- Hf1 K2 Li2 Se4 (space group C2/m, monoclinic): HISS Debye temperature ΘD from the average sound velocity 248.8 K
- ordered YP₀.₂As₀.₈ (space group Immm, orthorhombic): PET-MAD-S 1.6 (machine-learned potential) (remark: without LO-TO splitting) highest optical phonon frequency at Γ 267 cm^-1
- B6 Bi1 (space group R3̄m, rhombohedral): PET-OMAD-S (machine-learned potential) bulk modulus B 152 GPa
- Pb4 S3 Te3 Zn2 (space group P3m1, trigonal), at 3 GPa: SOGGA electron band mass 0.58 m₀
- Sn2Ta2O7 (space group C2/m), +1% biaxial strain in the (001) plane: HSE06 hybrid DFT theoretical lowest direct band-gap energy E_dir 2.899 eV
- C₃H₇NO₂ (space group P1̄, triclinic), at 1 GPa: r2SCAN+D3(BJ)-ATM theoretical band gap Eg 6.39 eV
- In2 Se5 Sr2 (space group Ima2, orthorhombic): SevenNet-0 (machine-learned potential) Voigt–Reuss–Hill shear modulus 11.99 GPa, VRH Young's modulus 32.32 GPa, Poisson's ratio νH in the Hill approximation 0.348, longitudinal sound speed in the polycrystalline material 3.275 km/s, polycrystalline transverse sound velocity 1.580 km/s, Debye temperature ΘD from the average sound velocity 168.8 K
- CdSrPBr (space group R3m): r2SCAN meta-GGA enthalpy of formation -1.29 eV atom⁻¹
- IrRu8 (space group I4/mmm): r2SCAN meta-GGA stiffness matrix element C33 537.8 GPa, stiffness matrix element C44 275.4 GPa, Poisson's ratio νH in the Hill approximation 0.237, longitudinal sound speed in the polycrystalline material 6.801 km/s, polycrystalline transverse sound velocity 3.992 km/s, Debye temperature ΘD from the average sound velocity 551.7 K
- ReSTe (space group F-43m): HSE06 hybrid DFT theoretical lowest direct band-gap energy E_dir 1.158 eV
- Cu6 Ti1 Y1 (space group Pmm2, orthorhombic): HSE06 hybrid DFT theoretical band gap Eg 0.00 eV
- YAu4Li2 (space group I4/mmm): PET-OMAD-S (machine-learned potential) bulk modulus B 91 GPa